A vacancy on the Cd sublattice (VCd) in ZnCdTe2 (I-42d) (at the chemical potential limit most favorable to the defect) was studied in r²SCAN+rVV10 with HSE06 band edges, where its formation energy E_f of the defect with charge +2 for a Fermi level at the top of the valence band equals 1.85 eV, its formation energy E_f of the defect with charge -1 for a Fermi level at the top of the valence band equals 2.02 eV and its formation energy E_f of the defect with charge -2 for a Fermi level at the top of the valence band equals 2.63 eV. Within r²SCAN with HSE06 band edges, F at the Se position (FSe) in CdCu2SiSeS3 (Cm) (at the chemical potential limit most favorable to the defect) is found to have a formation energy E_f of the defect with charge +1 for a Fermi level at the top of the valence band of 0.26 eV, a formation energy E_f of the defect with charge -1 for a Fermi level at the top of the valence band of 4.01 eV and a formation energy E_f of the defect with charge -2 for a Fermi level at the top of the valence band of 6.43 eV. The (100) surface of Cu7Al (Fm-3m) (ending in 4 Cu over Cu3Al) was studied in DFT-r2SCAN, where its work function φ equals 4.50 eV. Sb at the W position (SbW) in WO8P2 (C2/m) was studied in r²SCAN+rVV10 with HSE06 band edges, where its acceptor ionization energy (0/−1) equals 2.40 eV and its transition level ε(0/−1) measured down from the CBM equals 1.19 eV. The Mg–P complex (MgSi–PSi) in β-Si3N4 was studied in DFT-HSE06, where its binding energy Eb (Fermi level at the valence band maximum, positive = bound) equals 0.57 eV, its binding energy Eb (Fermi level in the middle of the gap, positive = bound) equals 1.52 eV and its binding energy Eb (neutral defects, positive = bound) equals 5.20 eV. MoSe2 (P-6m2) was studied in r²SCAN+rVV10, where its E_exf equals 20.2 meV/Å^2, its E_exf equals 64 meV atom⁻¹, its interlayer binding energy for an energetically more favourable stacking equals 23.0 meV/Å^2, its monolayer IP equals 5.59 eV and its monolayer electron affinity equals 4.02 eV. Ba vacancy in BaMg3(CO3)4 (R32) was studied in r²SCAN with HSE06 band edges (remark: further charges may be stable), where its zero-phonon line for electron capture in charge state -1 equals 4.75 eV, its structural relaxation energy after a defect of charge -1 captures an electron equals 1.35 eV, its mean energy of the phonons coupled to electron capture by a center of charge -1 equals 103 meV, its lower bound on the Huang–Rhys factor S for electron capture in charge state -1 equals 13.1, its classical CC-diagram barrier to nonradiative electron trapping by a defect of charge -1 equals 2.14 eV and its photoluminescence peak energy for radiative recombination of a conduction-band electron with the defect in charge state -1 equals 3.40 eV. Within r²SCAN with HSE06 band edges, Ni at the Li position (NiLi) in AlLiSi2O6 (C2/c) (at the chemical potential limit most favorable to the defect) (remark: further charges may be stable) is found to have a formation energy E_f of the defect with charge -3 for a Fermi level at the top of the valence band of 20.86 eV. Within DFT-r2SCAN, the (100) surface of baddeleyite-type TiO2 (P21/c) (ending in O over Ti) is found to have a directionally averaged tensile surface stress of 0.4 N/m. Within DFT-HSE06, a Ca5Se4S(001) slab (Immm) (top layer a half-occupied layer of CaSe, then CaS, from the bulk band edges) is found to have an IP of 5.29 eV. Pt hopping between interstitial positions in wurtzite ZnO (+1 charge state, unpaired electrons: 1) was studied in DFT-HSE06 (remark: this method missed its lab check), where its barrier height for (0 0 1) in-plane migration equals 0.65 eV. Within DFT-r2SCAN, an AgCa(010) slab (Cmcm) (top layer Ca, then Ag) is found to have an outward shift δz of outer Ca atoms with respect to mid-slab of -0.05 Å. Within r²SCAN+rVV10 with HSE06 band edges, Be vacancy in Cd3BeTe4 (P-43m) (remark: further charges may be stable) is found to have a transition level ε(−1/−2) measured from the VBM of 0.60 eV and a transition level ε(−1/−2) measured down from the CBM of 1.50 eV. a CoCu2LaBa2O7(001) slab (Pmmm) (top layer Cu, then 2 O and, on the other side, top layer Ba, then O) was studied in DFT-r2SCAN, where its average surface formation energy equals 1.00 J m⁻² and its average isotropic surface stress (positive = tensile) equals 1.2 N/m. Within DFT-r2SCAN, a ZnAgYCa(100) slab (P4mm) (top layer a half-occupied layer of AgZn, then CaY) is found to have a surface energy per unit area of 1.10 J m⁻². Within DFT-r2SCAN, an Al5AgS8(100) slab (F-43m) (top layer a half-occupied layer of Ag, then 2 S, from the bulk band edges) is found to have an E_vac − E_CBM of 3.60 eV. The (20-1) surface of Cs2GeSe3 (C2/m) (ending in Cs over Se, from the bulk band edges) was studied in r²SCAN+rVV10, where its IP equals 3.45 eV. Within DFT-r2SCAN, an Al3Mn(101) slab (I4/mmm) (top layer a half-occupied layer of Al, then Al and Mn) is found to have a work function φ of 4.16 eV. Within DFT-HSE06, the As–Li complex (AsN–LiGa) in wurtzite GaN (remark: As_N–Li_Ga(+2) can rearrange into a lower defect; As_N–Li_Ga(+2) has rearranged away from the named sites; As_N–Li_Ga can rearrange into a lower defect) is found to have a metastable transition level ε(+3/+2) measured from the VBM of 0.00 eV and a metastable transition level ε(+3/+2) measured down from the CBM of 3.20 eV. Within DFT-r2SCAN, a brownmillerite-type GaMnCa2O5(100) slab (Ima2) (top layer O, then Mn) is found to have a work function φ of 5.87 eV. The (001) surface of Ca2Ir3Al9 (Cmcm) (ending in Ca2Al3 over 2 Al) was studied in DFT-r2SCAN, where its work function φ equals 3.39 eV. a Ga3PtNb2(10-11) slab (P6_3/mmc) (top layer 2 Ga, then Pt and, on the other side, top layer Nb, then NbGa) was studied in DFT-r2SCAN, where its average surface formation energy equals 1.91 J m⁻² and its average isotropic surface stress (positive = tensile) equals 3.2 N/m. a RhAg2F5(010) slab (Cmcm) (top layer 2 F, then 2 Ag) was studied in DFT-r2SCAN, where its calculated surface band gap equals 0.58 eV. A neutral Te vacancy in Rb2W3O9(TeO3) (P31c) (Te-rich) was studied in DFT-r2SCAN, where its formation energy without structural relaxation equals 9.97 eV and its change in total magnetic moment equals 2 μB.